First-principles data

When the C_i defect in baddeleyite (ZrO2) (overall spin moment 1 μB when the defect charge is -1, 0 μB when it is -2, metastable arrangement when it is -1) is calculated with DFT-r2SCAN (remark: one charge is never the lowest (negative U); such values missed their lab check), the relaxation energy (charge -1, from the geometry of charge -2) is 1.00 eV, the Huang Rhys factor (charge -1, from the geometry of charge -2) is 24, the effective phonon energy (charge -1, along the -1/-2 configuration coordinate) is 34 meV, the relaxation energy (charge -2, from the geometry of charge -1) is 1.02 eV, the Huang Rhys factor (charge -2, from the geometry of charge -1) is 22 and the effective phonon energy (charge -2, along the -1/-2 configuration coordinate) is 40 meV.
We ran r2SCAN ΔSCF on r2SCAN+rVV10 geometries on an N atom (bonded to 2 C and Zr, and to Al of the surface) of intact adsorbed Zr(NEtMe)4 on amorphous Al2O3 with a surface OH density of 7.2 nm⁻² (surface coverage 0.45 nm⁻²) (remark: not checked against measurements; one small patch, and a learned potential made the glass; the surface is metastable, as it has a lower form; at best metastable, as a reacted form is lower; a bond of the surface opens) and found that its core-level N 1s binding-energy shift (relative to N bonded to 2 C and Zr in gaseous Zr(NEtMe)4) is 0.68 eV, its initial-state part of the N 1s shift (relative to N bonded to 2 C and Zr in gaseous Zr(NEtMe)4) is 1.19 eV and its final-state (screening) part of the N 1s shift (relative to N bonded to 2 C and Zr in gaseous Zr(NEtMe)4) is -0.51 eV.
We ran r2SCAN-D4//ωB97X-D3(BJ) on the gas-phase ligand exchange Co(tmeda)Cl2 + AlI3 → Co(tmeda)ClI + AlClI2 (tmeda: tetramethylethylenediamine) (remark: not checked against measurements) and found that its reaction enthalpy at 298 K is -26.5 kJ/mol.
When the Si_Ga-V_As associate in CuAu-I ordered InGaAs2 (P-4m2, #115) (In and Ga in alternate (001) planes (the real alloy is mostly random), charge 0, Cs symmetry, local vibrational mode: the 2nd highest of 3) is calculated with HSE06 at r2SCAN's lattice, the harmonic wavenumber (64-site cell, one k-point) is 302 cm-1.
When an O atom (bonded to 3 Ga; 3.60 Å from the defect) at an O vacancy holding two H (charge +2; as one H on metal and a hydroxyl; the missing O was bonded to 1 In and 2 Ga; nearest metals Ga at 1.8 Å, Ga at 1.9 Å, In at 2.3 Å, Ga at 3.1 Å and Ga at 3.3 Å) in amorphous In-Ga oxide (In:Ga = 1:5) is calculated with HSE06 on r2SCAN geometries (remark: such values missed their lab check; a learned potential made the glass), the quadrupole coupling C_Q of ¹⁷O is 5.34 MHz.
When the recoil ejection of H from the surface of Si(110):H (one H per top Si atom) plus 9.6 nm⁻² of extra H (outermost H atom with 1 H-Si bond to the surface, 3.933 eV recoil along the outward surface normal, 1.25 nm² cell, 0 K, single trajectory) is calculated with r2SCAN molecular dynamics, the rise of the H (at 2.07 fs) is 0.53 Å, the rise of the H (at 4.78 fs) is 1.05 Å, the rise of the H (at 8.86 fs) is 1.57 Å and the rise of the H (at 14.74 fs) is 2.07 Å.
When F migration by the interstitial mechanism in Ti2AlC (P63/mmc) (in the slowest direction, along [001]) is calculated with RPBE + harmonic transition-state theory on rescaled r2SCAN geometries and vibrations (remark: not checked against measurements; one saddle of the network is mostly a move of host atoms, with an assumed prefactor), the log10 of the diffusivity in m²/s (100 °C) is -72.1, the log10 of the diffusivity in m²/s (400 °C) is -42.3, the log10 of the diffusivity in m²/s (800 °C) is -28.6, the activation energy of diffusion (Arrhenius slope at 400 °C) is 4.94 eV and the log10 of the diffusion prefactor D0 in m²/s (400 °C) is -5.3.
When the reaction N-H* + SiMe(OMe)3 → N-SiMe(OMe)2* + MeOH (first ligand exchange) on β-Si3N4(0001) with 6.0 NH2 and 6.0 NH per nm² (1.50 nm² cell) is calculated with transition-state theory on HSE06-D3(BJ)//r2SCAN+rVV10 with a CCSD(T) cluster correction (remark: r2SCAN+rVV10 missed its lab check on barriers; a higher saddle may lie on the way), the log10 of the rate constant of crossing the barrier in s⁻¹ (from the adsorbed state, 100 °C) is -4.3, the log10 of the rate constant of crossing the barrier in s⁻¹ (from the adsorbed state, 200 °C) is -1.0, the log10 of the rate constant of crossing the barrier in s⁻¹ (from the adsorbed state, 300 °C) is 1.2 and the log10 of the rate constant of crossing the barrier in s⁻¹ (from the adsorbed state, 400 °C) is 2.7.
We ran LAK ΔSCF on r2SCAN geometries on an N atom (bonded to 6 Ti at 2.05 to 2.14 Å; 3.0 Å from the defect's centre; 1.1 Å into the electrode from the electrode's outer plane that the polarization points towards) at C on N's site (1.1 Å into the electrode from the electrode's outer plane that the polarization points towards) in a stack of TiN(111)/Hf0.5Zr0.5O2 (orthorhombic)/TiN(111) + 5.6 O/nm² (remark: atoms' shifts narrowly missed their lab check; one small model of the interface; the oxide has a head-to-head domain wall) and found that its core-level N 1s binding energy (from the Fermi level, calibrated to one measured line) is 397.46 eV and its core-level N 1s binding-energy shift (relative to the mean line inside the electrode without the defect) is 0.56 eV.
We ran r2SCAN-D4/SMD//B3LYP-D4 with no outer waters on the aqueous conversion of [Ni(NH3)3(H2O)3]³⁺ (octahedral, doublet) to [Ni(NH3)3(H2O)3]³⁺ (octahedral, quartet) (remark: not checked against measurements) and found that its standard Gibbs energy change at 25 °C is 109.0 kJ/mol.
When F on O's site next to F on O's site in HfZrO4 (Pc) (polar orthorhombic phase, Hf and Zr in alternate (001) planes, charge +1, spin 1/2, on the O site with 1 Hf and 2 Zr at a mean 2.11 Å and the O site with 2 Hf and 1 Zr at a mean 2.11 Å, about C1 symmetry, nucleus: Zr with 5 O at 2.13 to 2.22 Å and 2 F at 2.18 to 2.33 Å, with the most spin) is calculated with DD-PBE0 on HSE06 geometries (remark: hardly checked against measurements for such a metal; this charge is never the stable one; the orbital term is left out, and may be large; the isotropic part lacks core polarization), the axial ⁹¹Zr hyperfine coupling b (A∥ = a + 2b) is -21.9 MHz.
When the Fe_Al defect in rhombohedral perovskite LaAlO3 (spin-polarized, total moment 4 μB at charge state +1 and 5 μB at charge state 0) is calculated with DFT-HSE06 (remark: such values missed their lab check), the relaxation energy (charge +1, from the geometry of charge 0) is 1.03 eV, the Huang Rhys factor (charge +1, from the geometry of charge 0) is 23, the effective phonon energy (charge +1, along the +1/0 configuration coordinate) is 37 meV, the relaxation energy (charge 0, from the geometry of charge +1) is 1.32 eV, the Huang Rhys factor (charge 0, from the geometry of charge +1) is 29 and the effective phonon energy (charge 0, along the +1/0 configuration coordinate) is 40 meV.
When Mg-Ge co-doped wurtzite GaN with 8.33% Mg and 8.33% Ge on the cation sites (zero external stress, single Ga40Mg4Ge4N48 SQS cell, concerted ferroelectric switching via layered hexagonal geometry) is calculated with DFT-PBEsol (remark: not checked against measurements), the switching barrier is 411.7 meV per formula unit, the energy of the reversed state relative to the start, with the dopants left in place is 1.9 meV per formula unit and the spontaneous polarization (half the charge switched along c) is 132.9 μC/cm².
We ran HSE06 ΔSCF on an O atom (bonded to 1 Si at 1.63 Å and 1 Hf at 2.07 Å with an angle of 137°; 3.6 Å from the defect's centre; 0.9 Å into the amorphous HfO2 from the interface) at a Si dangling bond (backed by three Si) with added Cl (charge 0; at the interface) in a stack of HfO2/Si(001) (remark: atoms' shifts narrowly missed their lab check; one small model of the interface) and found that its core-level O 1s binding-energy shift (relative to the mean line inside the amorphous HfO2 without the defect) is 0.35 eV.
When the band of the bend of CH bonded to two C and Zr (the 5th highest in wavenumber of 6 such; 2 modes per cell) at the reacting site after the step O-SiMe3* + ZrCp(NMe2)3 → O-Zr(C5H5)(NMe2)2* + SiMe3(NMe2) (earlier: SiMe3(NMe2) binds at O-H and loses NMe2 as HNMe2) on Q³ α-cristobalite SiO2(101) surface (4.9 SiOH nm⁻²) (1.6 nm² supercell) is calculated with r2SCAN+rVV10 (remark: such values missed their lab check in r2SCAN+rVV10; the product may have lower forms), the harmonic wavenumber (intensity-weighted mean) is 909 cm-1 and the harmonic wavenumber with D in place of H is 737 cm-1.
When HF2⁻-induced splitting of Ti(OH)2F-OTi(OH)3 (TiO2 model cluster) at its Ti–O bond under aqueous conditions (microsolvated by 3 extra waters, 1 mol/L etchant, metal binds the entering ligand first) is calculated with LC-ωPBE-D3(BJ)/SMD//B3LYP-D4 (remark: this method missed its lab check; includes the metal's uptake of water; the metal may hold too few waters; forms with a further bridge, which can be much lower, were left out), the Gibbs energy of the reactant complex relative to the separated reactants (25 °C) is 0.0 kJ/mol, the Gibbs energy of the first transition state relative to the separated reactants (Ti-F forms, 25 °C) is 10.9 kJ/mol, the Gibbs energy of the second transition state relative to the separated reactants (Ti-F forms, 25 °C) is -16.1 kJ/mol and the Gibbs energy of the third transition state relative to the separated reactants (Ti-O breaks, 25 °C) is -9.9 kJ/mol.
When initially bare 4H-SiC(11-20) slab + 22.4 H nm⁻² (surface unit cell of 1.07 nm²) is calculated with r2SCAN+rVV10 (remark: a rebuilt layer, which a real surface needn't reach), the mean Bader charge before the modification (surface Si bonded to 1 H of the added atoms) is 2.75 e, the mean Bader charge after the modification (surface Si bonded to 1 H of the added atoms) is 2.89 e, the mean length of the intact back bonds to C before the modification (surface Si bonded to 1 H of the added atoms) is 1.794 Å and the mean length of the intact back bonds to C after the modification (surface Si bonded to 1 H of the added atoms) is 1.865 Å.
When the elementary step CH3CH2OH* → CH3CH2O* + H* on (CH3)3CN-covered Mo(110) with 2.9 preadsorbed (CH3)3CN per nm² (1.75 nm² surface supercell) is calculated with rev-vdW-DF2 (remark: this method missed its lab check on clean surfaces' barriers; any barrier to entering the layer is left out), the energy of the transition state relative to the gas-phase reactant is -0.25 eV.
We ran RPBE at r2SCAN's lattice on the B_Si-Y_Hf associate in HfSiO4 (I4_1/amd, #141) (charge 0, Cs symmetry, local vibrational mode: the 3rd highest of 3, in a phonon gap) (remark: its lab check passed, but had no case like this) and found that its harmonic wavenumber is 740 cm-1.
When AlHI* → AlH* + I* on the Al-terminated D0₂₃ ZrAl3(110) surface is calculated with r2SCAN+rVV10//rev-vdW-DF2 (remark: this method puts whole depositions too far uphill), the reaction energy (each species adsorbed separately) is -0.18 eV.
When an O atom (neighbours Ga at 1.86 Å (which has 4 O), Ga at 2.08 Å (4 O), In at 2.13 Å (5 O), In at 2.47 Å (6 O); 2.46 Å from the defect) at an O vacancy (charge 0; the missing O was bonded to 1 In and 2 Ga; nearest metals In at 1.8 Å, Ga at 1.8 Å, Ga at 2.7 Å, Ga at 3.0 Å and In at 3.6 Å) in a-InGaO (In:Ga = 2:1) is calculated with HSE06 ΔSCF on r2SCAN geometries (remark: not checked against measurements; a learned potential made the glass; the structure isn't a minimum in HSE06; it may ionize in a larger cell), the core-level O 1s binding-energy shift (relative to its element's mean in the defect-free film) is 0.29 eV.
When the gas-phase ligand exchange TiBr4 + In(CH3)3 → Ti(CH3)Br3 + In(CH3)2Br is calculated with PBE0-D3(BJ)//ωB97X-D3(BJ) (remark: not checked against measurements; part of the path wasn't followed, so the barrier may be higher), the transition-state enthalpy at 298 K (relative to the separated reactants, singlet path) is 2.0 kJ/mol.
When Zn-Hf co-doped wurtzite Al0.75Sc0.25N with 8.33% Zn and 8.33% Hf on the cation sites (stress-free, one Al28Sc12Hf4Zn4N48 SQS, most favourable unconstrained ferroelectric reversal path identified in a cell of 48 f.u.) is calculated with r2SCAN+rVV10, the volume per cation site (at the transition state) is 23.60 Å³, the c/a ratio (at the transition state) is 1.510 and the calculated band gap (at the transition state) is 2.46 eV.
We ran RPBE//rev-vdW-DF2 on the step MoO* → Mo* + O* on the Si-terminated Mo3Si(110) surface with a Si precoverage of 14.8 nm⁻² (1.35 nm² surface supercell) (remark: this method puts whole depositions too far uphill; the surface itself rearranges; an adsorbed state may be short-lived; the layer has a lower arrangement that the search missed) and found that its reaction energy (each species adsorbed separately) is -0.53 eV.